According to transition-state theory on r2SCAN+rVV10, the reaction [C6H6N]* + MoO2Cl2 → Cl* + [C6H6N]MoO2Cl at a full inhibitor layer of aniline (bound by aniline + OH* → C6H6N* + H2O; 4.5 per nm²) on a-Al2O3 with a surface OH coverage of 7.2 per nm² (1.11 nm² periodic slab, gas held at 10 Pa) (remark: not checked against measurements; from a constrained structure, not a true saddle; one patch of a glass that a learned potential made; the constraint may raise the top; the slab has a lower form; with estimated vibrations) has an Ea(from adsorbed state, 400 °C) in the Arrhenius rate law of 1.35 eV, a log10 A (s⁻¹), reaction from the adsorbed state, 400 °C of 12.4, a log10[k(400 °C)/s⁻¹] for the adsorbed precursor state reacting of 2.3 and a log10 of the reaction probability per surface collision at 400 °C of -13.0.

At the transition-state theory on optB88-vdW//r2SCAN+rVV10 level, the reaction MoCl4* + H2 → MoHCl3* + HCl on Si(100)-(2×1), with one H on each dimer atom, carrying the product of Si-H* + MoCl5 → Si-MoCl4* + HCl (1.18 nm² periodic slab, gas held at 10 Pa) (remark: not checked against measurements) shows an Ea(from adsorbed state, 250 °C) in the Arrhenius rate law of 0.89 eV, a log10[k(250 °C)/s⁻¹] for the adsorbed precursor state reacting of 0.6, a log10 of the rate constant of the reverse reaction in s⁻¹ at 250 °C of 10.6, an Arrhenius activation energy for desorption of the gaseous product at 250 °C of 0.17 eV, a 250 °C desorption rate constant of the gaseous product, as log10(k/s⁻¹) of 12.2 and a log10 of the reaction probability per surface collision at 250 °C of -11.5.

According to transition-state theory on r2SCAN+rVV10, the reaction O-H* + HfI4 → O-HfI3* + HI on methylated amorphous SiO2 with 2.8 Si-CH3/nm² and 1.4 OH/nm² (model of SiOCH) (1.45 nm² periodic slab, gas held at 10 Pa) (remark: this method missed its lab check on sticking probabilities; one patch of a glass that a learned potential made; the slab may have a lower form) has an Ea(from adsorbed state, 250 °C) in the Arrhenius rate law of 0.39 eV, a log10 A (s⁻¹), reaction from the adsorbed state, 250 °C of 12.5, a log10[k(250 °C)/s⁻¹] for the adsorbed precursor state reacting of 8.8, a log10 of the rate constant of the reverse reaction in s⁻¹ at 250 °C of 7.9 and a log10 of the reaction probability per surface collision at 250 °C of -1.3.

At the transition-state theory on ωB97M-V//r2SCAN+rVV10 level, the reaction O-H* + MoO2Cl2 → O-MoO2Cl* + HCl at a full inhibitor layer of trimethoxy(propyl)silane (bound by Si(nPr)(OMe)3 + H* → SiC5H13O2* + CH4O; 2.5 per nm²), less one molecule per cell, on a-HfO2 with a surface OH coverage of 6.7 per nm² (1.19 nm² periodic slab, gas held at 10 Pa) (remark: not checked against measurements; an unconfirmed saddle; one patch of a glass that a learned potential made; with estimated vibrations) shows an Ea(from adsorbed state, 400 °C) in the Arrhenius rate law of 0.99 eV, a log10[k(400 °C)/s⁻¹] for the adsorbed precursor state reacting of 5.8, a log10 of the rate constant of the reverse reaction in s⁻¹ at 400 °C of 10.2 and a log10 of the reaction probability per surface collision at 400 °C of -0.3.

At the transition-state theory on optB88-vdW//r2SCAN+rVV10 level, the reaction N-H* + HfCp2Me2 → N-Hf(C5H5)2Me* + CH4 (HfCp2Me2 = bis(cyclopentadienyl)dimethylhafnium) at a full inhibitor layer of butanal (bound by butanal → C4H8O*; 0.9 per nm²) on amorphous Si3N4 with 4.3 NH2 and 4.3 NH per nm² (1.16 nm² cell, gas at 10 Pa) (remark: not checked against measurements; its edge-sharing tetrahedra may be unusually reactive; one patch of a glass that a learned potential made; the slab has a lower form; with estimated vibrations) shows an Ea(from adsorbed state, 250 °C) in the Arrhenius rate law of 0.86 eV, a log10[k(250 °C)/s⁻¹] for the adsorbed precursor state reacting of 2.6, a log10 of the rate constant of the reverse reaction in s⁻¹ at 250 °C of -7.3, a 250 °C desorption rate constant of the gaseous product, as log10(k/s⁻¹) of 12.7 and a log10 of the reaction probability per surface collision at 250 °C of -5.7.

According to transition-state theory on rev-vdW-DF2//r2SCAN+rVV10, the reaction [CH3O3S]* + MoCl5 → Cl* + [CH3O3S]MoCl4* at a full inhibitor layer of methanesulfonic acid (bound by MeSO3H → CH3SO3* + ½ H2; 5.9 per nm²), less one molecule per cell, on bare Mo(110) (1.54 nm² cell, gas at 10 Pa) (remark: not checked against measurements; each molecule is taken to wait as the bound ion; from a constrained structure, not a true saddle; the adsorbed precursor is ionized, so this holds only at about one per cell; the reference layer relaxed to a lower form; the top may be a constrained point on the way into the layer; with estimated vibrations) has an Ea(from adsorbed state, 400 °C) in the Arrhenius rate law of 1.94 eV, a log10[k(400 °C)/s⁻¹] for the adsorbed precursor state reacting of -2.6 and a log10(forward TOF / s⁻¹) at 400 °C, without the back reaction of -2.6.

At the transition-state theory on optB88-vdW//r2SCAN+rVV10 level, the reaction O-H* + HfCl4 → O-HfCl3* + HCl on amorphous WO3 with 4.1 OH per nm² (a model of tungsten's native oxide) (1.46 nm² cell, gas at 10 Pa) (remark: r2SCAN+rVV10 missed its lab check on sticking probabilities; one patch of a glass that a learned potential made) shows an Ea(from adsorbed state, 250 °C) in the Arrhenius rate law of 0.33 eV, a log10[k(250 °C)/s⁻¹] for the adsorbed precursor state reacting of 9.5, a log10 of the rate constant of the reverse reaction in s⁻¹ at 250 °C of 10.8 and a log10 of the reaction probability per surface collision at 250 °C of 0.0.

According to transition-state theory on rev-vdW-DF2//r2SCAN+rVV10, the reaction HfCp2Cl2 → C10H9Cl2Hf* + H* (by C-H scission; HfCp2Cl2 = dichlorobis(cyclopentadienyl)hafnium) on clean Cu(111) (0.88 nm² periodic slab, gas held at 10 Pa) (remark: this method missed its lab check on sticking probabilities) has an Ea(from adsorbed state, 250 °C) in the Arrhenius rate law of 1.24 eV, a log10[k(250 °C)/s⁻¹] for the adsorbed precursor state reacting of 0.1, a log10 of the rate constant of the reverse reaction in s⁻¹ at 250 °C of 5.5 and a log10 of the reaction probability per surface collision at 250 °C of -10.7.

At the transition-state theory on optB88-vdW//r2SCAN+rVV10 level, the reaction Zr(NMe2)4 → C8H23N4Zr* + H* (by C-H scission; Zr(NMe2)4 = tetrakis(dimethylamido)zirconium) at a full inhibitor layer of acetylacetone (enol) (bound by Hacac → C5H7O2* + ½ H2; 2.7 per nm²), less one molecule per cell, on clean W(110) (1.48 nm² periodic slab, gas held at 10 Pa) (remark: not checked against measurements; with estimated vibrations) shows an Ea(from adsorbed state, 250 °C) in the Arrhenius rate law of 0.33 eV, a log10[k(250 °C)/s⁻¹] for the adsorbed precursor state reacting of 9.9, a log10 of the rate constant of the reverse reaction in s⁻¹ at 250 °C of 3.1 and a log10 of the reaction probability per surface collision at 250 °C of -5.6.

According to transition-state theory on rev-vdW-DF2//r2SCAN+rVV10, the reaction Ru(EtCp)(dmpd) → C14H19Ru* + H* (by C-H scission; Ru(EtCp)(dmpd) = (2,4-dimethylpentadienyl)(ethylcyclopentadienyl)ruthenium) at a full inhibitor layer of acetic acid (bound by AcOH → C2H3O2* + ½ H2; 7.6 per nm²) on clean Ru(0001) (1.57 nm² periodic slab, gas held at 10 Pa) (remark: not checked against measurements; from a constrained structure, not a true saddle; the inhibitors move aside, over an unknown barrier; with estimated vibrations) has an Ea(from adsorbed state, 250 °C) in the Arrhenius rate law of 3.68 eV, a log10[k(250 °C)/s⁻¹] for the adsorbed precursor state reacting of -21.4 and a log10 of the reaction probability per surface collision at 250 °C of -37.5.

According to transition-state theory on optB88-vdW//r2SCAN+rVV10, the reaction Ru(chd)(CO)3 → C9H7O3Ru* + H* (by C-H scission, on the surface's metal atoms; Ru(chd)(CO)3 = tricarbonyl(1,3-cyclohexadiene)ruthenium) on bare TiN(100) (1.16 nm² cell, gas at 10 Pa) (remark: r2SCAN+rVV10 missed its lab check on sticking probabilities; a higher saddle may lie on the way) has an Ea(from adsorbed state, 250 °C) in the Arrhenius rate law of 1.05 eV, a log10[k(250 °C)/s⁻¹] for the adsorbed precursor state reacting of 4.5, a log10 of the rate constant of the reverse reaction in s⁻¹ at 250 °C of 4.4 and a log10 of the reaction probability per surface collision at 250 °C of -3.4.

According to transition-state theory on r2SCAN+rVV10, the reaction O-H* + HfCp(OMe)3 → O-Hf(OMe)3* + CpH (HfCp(OMe)3 = (cyclopentadienyl)trimethoxohafnium) on hydroxylated m-ZrO2(-111), bridging OH coverage 4.5 nm⁻² (1.33 nm² periodic slab, gas held at 10 Pa) (remark: this method missed its lab check on sticking probabilities; includes a rearrangement of the surface) has an Ea(from adsorbed state, 250 °C) in the Arrhenius rate law of 0.75 eV, a log10 A (s⁻¹), reaction from the adsorbed state, 250 °C of 14.3 and a log10[k(250 °C)/s⁻¹] for the adsorbed precursor state reacting of 7.1.

At the transition-state theory on optB88-vdW//r2SCAN+rVV10 level, the reaction O-H* + Ru(EtCp)2 → O-Ru(EtCp)* + EtCpH (Ru(EtCp)2 = bis(ethylcyclopentadienyl)ruthenium) on a-TiO2 with a surface OH coverage of 4.1 per nm² (1.46 nm² periodic slab, gas held at 10 Pa) (remark: r2SCAN+rVV10 missed its lab check on sticking probabilities; one patch of a glass that a learned potential made) shows an Ea(from adsorbed state, 250 °C) in the Arrhenius rate law of 1.45 eV, a log10[k(250 °C)/s⁻¹] for the adsorbed precursor state reacting of -1.9, a log10 of the rate constant of the reverse reaction in s⁻¹ at 250 °C of 7.1 and a log10 of the reaction probability per surface collision at 250 °C of -9.4.

At the transition-state theory on r2SCAN+rVV10 level, the reaction C4H9S* + H2O → BuSH + OH* at a full inhibitor layer of butanethiol (bound by BuSH + OH* → C4H9S* + H2O; 3.1 per nm²) on a-Ta2O5 with a surface OH coverage of 4.7 per nm² (1.27 nm² periodic slab, gas held at 10 Pa) (remark: this method missed its lab check on layers' densities and losses; one patch of a glass that a learned potential made; the slab has a lower form) shows an Ea(from adsorbed state, 250 °C) in the Arrhenius rate law of 0.49 eV, a log10 A (s⁻¹), reaction from the adsorbed state, 250 °C of 13.0, a log10[k(250 °C)/s⁻¹] for the adsorbed precursor state reacting of 8.2, a log10 of the rate constant of the reverse reaction in s⁻¹ at 250 °C of 8.8, an Arrhenius activation energy for desorption of the gaseous product at 250 °C of 0.71 eV and a log10 of the pre-exponential of the product desorption step in s⁻¹ at 250 °C of 18.3.